Calculated properties

Task: estimate the PBEsol result for monoclinic LuSe$_2$ (space group C2/m, no. 12).
Answer: atomic volume 25.6 Å³/atom

Q: What does MACE-MPA-0 (machine-learned potential) give for orthorhombic Co$_2$NiAgAl$_4$ (space group Pmm2, no. 25) (keeping the Co$_2$NiCuAl$_4$ lattice)?
A: The G$_{Hill}$ is 77.99 GPa, the VRH Young's modulus is 208.9 GPa, the isotropic Poisson ratio (VRH) is 0.339, the isotropic aggregate V$_P$ is 6.881 km/s, the transverse sound velocity v$_t$ of the polycrystalline aggregate is 3.393 km/s and the elastic Debye temperature θ$_D$ is 495.1 K.

Q: What does PBEsol give for tetragonal FeRhPdMn (space group I-4m2, no. 119) (under 3 GPa pressure)?
A: The a is 3.838 Å, the cell parameter along the c axis is 7.046 Å, the theoretical density is 10.24 g cm⁻³, the average nearest-neighbor distance ⟨d$_{NN}$⟩ is 2.605 Å, the min. Pd–1NN distance is 2.605 Å and the largest Pd–ligand distance in the first coordination shell is 2.714 Å.

Q: What does MACE-MPA-0 (machine-learned potential) give for hexagonal CaCdPH (space group P6$_3$mc, no. 186)?
A: The G$_{Hill}$ is 31.53 GPa, the VRH Young's modulus is 78.45 GPa, the elastic constant C$_{11}$ is 97.07 GPa, the elastic constant C$_{12}$ is 38.82 GPa, the elastic constant C$_{13}$ is 28.74 GPa and the elastic constant C$_{33}$ is 77.93 GPa.

Task: estimate the rev-vdW-DF2 result for tetragonal ordered CdSe$_{0.75}$Te$_{0.25}$ (space group P4/mmm, no. 123).
Answer: formation energy per atom -0.41 eV/atom

Task: estimate the RS-DDH result for tetragonal Pb$_3$SiO$_5$ (space group I4/mcm, no. 140) (keeping the Ba$_3$SiO$_5$ lattice).
Answer: calculated direct band gap 2.920 eV

Task: estimate the PBEsol result for rhombohedral ordered Ga$_{0.75}$Al$_{0.25}$P$_{0.25}$Sb$_{0.75}$ (space group R3m, no. 160) (ε$_{biax}$ = +1% in the (0001) plane).
Answer: calculated VBM–CBM gap 0.00 eV

Q: What does LDA give for Co5Fe3 (space group Cmmm)?
A: The atomic volume is 10.4 Å³/atom.

Task: estimate the MACE-MPA-0 (machine-learned potential) result for orthorhombic Ge$_5$Si$_4$C (space group Imm2, no. 44).
Answer: elastic Debye temperature θ$_D$ 380.4 K

Task: estimate the r2SCAN result for orthorhombic SiO$_2$ (space group P2$_1$2$_1$2$_1$, no. 19) (ε$_{biax}$ = -1% in the (010) plane).
Answer: largest Si–ligand distance in the first coordination shell 1.614 Å

Q: What does PET-OMat-S (machine-learned potential) give for tetragonal Ru$_3$CoNiAl$_5$ (space group P4mm, no. 99)?
A: The elastic constant C$_{44}$ is 112.9 GPa, the isotropic Poisson ratio (VRH) is 0.267, the isotropic aggregate V$_P$ is 6.586 km/s, the transverse sound velocity v$_t$ of the polycrystalline aggregate is 3.713 km/s and the elastic Debye temperature θ$_D$ is 523.9 K.

Q: What does MACE-MPA-0 (machine-learned potential) give for trigonal KLiMnCl$_6$ (space group P312, no. 149)?
A: The atomic volume is 28.2 Å³/atom.

Task: estimate the r2SCAN result for rhombohedral FeCoNi$_3$ (space group R3m, no. 160) (under 4 GPa pressure).
Answer: ΔV/V -1.817 %

Task: estimate the PBEsol+SOC result for cubic CrCo (space group Pm-3m, no. 221) (remark: doubtful).
Answer: magnetic moment per atom 1.45 Bohr magnetons per atom

Q: What does r2SCAN give for trigonal Sc$_2$In$_3$AlN$_6$ (space group P3m1, no. 156)?
A: The formation energy per atom is -0.88 eV/atom.

Task: estimate the r2SCAN result for CsFe2Bi2 (space group I4/mmm) (remark: without LO-TO splitting).
Answer: highest phonon wavenumber at q = 0 (without LO–TO splitting) 199 cm-1

Q: What does PBEsol give for orthorhombic NaTaF$_3$ (space group Imma, no. 74) (remark: doubtful: the cells may be in different spin or electronic states, so their differences needn't come from the stated change)?
A: The formation energy per atom is -1.95 eV/atom.

Q: What does r2SCAN give for Al3BNP3 (space group Cm) (-1% biaxial strain in the (010) plane)?
A: The a is 11.56 Å, the cell parameter along the b axis is 3.524 Å, the cell parameter along the c axis is 6.110 Å, the theoretical density is 2.684 g cm⁻³, the average nearest-neighbor distance ⟨d$_{NN}$⟩ is 1.977 Å and the min. B–1NN distance is 1.607 Å.

Q: What does r²SCAN0 give for monoclinic CuCoP$_2$O$_7$ (space group C2, no. 5) (under 4 GPa pressure) (remark: doubtful)?
A: The magnetic moment per atom is 0.36 Bohr magnetons per atom.

Task: estimate the HSEsol result for orthorhombic TiSn$_2$ (space group Fddd, no. 70).
Answer: calculated VBM–CBM gap 0.00 eV

Q: What does PET-OMAD-S (machine-learned potential) give for trigonal B$_3$Al$_3$As$_2$Sb$_4$ (space group P3m1, no. 156)?
A: The formation energy per atom is 0.32 eV/atom.

Q: What does HSE06 give for tetragonal MnFeAu$_4$Ga$_2$ (space group P4/mmm, no. 123) (keeping the MnFePt$_4$Ga$_2$ lattice)?
A: The calculated VBM–CBM gap is 0.00 eV.

Q: What does HSE06 give for orthorhombic Ca$_5$Ga$_2$As$_4$ (space group Cmce, no. 64) (remark: doubtful: it includes the strain energy of another functional's geometry)?
A: The formation energy per atom is -0.92 eV/atom.

Task: estimate the r2SCAN result for Fr2AsOF5 (space group I4mm).
Answer: formation energy per atom -2.52 eV/atom